DFT results

Q: What does PET-OMat-S (machine-learned potential) give for Mo<sub>2</sub>CoNiSi<sub>2</sub> [R3m, no. 160]?
A: The lowest optical phonon at the zone centre (negative if imaginary) is 89.53 cm⁻¹.

Task: estimate the PBEsol result for PdAuIn<sub>2</sub> [P-3m1, no. 164].
Answer: lowest optical phonon at the zone centre (negative if imaginary) 93.65 cm⁻¹

Task: estimate the PBEsol result for LaRu [P6<sub>3</sub>/mmc, no. 194].
Answer: lowest optical phonon at the zone centre (negative if imaginary) 48.28 cm⁻¹

Task: estimate the PET-OMat-S (machine-learned potential) result for TaW<sub>4</sub>Mo<sub>4</sub> [I4/mmm, no. 139].
Answer: lowest optical phonon at the zone centre (negative if imaginary) 114.5 cm⁻¹